DFT results

At the PBE+D3(BJ) level, rhombohedral NaHP2O6 in R32 shows an orientationally averaged effective hole mass (harmonic average) of 2.254 m_0.
According to PBE+SOC, a 2D sheet of Zr3TiSe4Te4 (remark: doubtful) has a workfunction of 4.85 eV.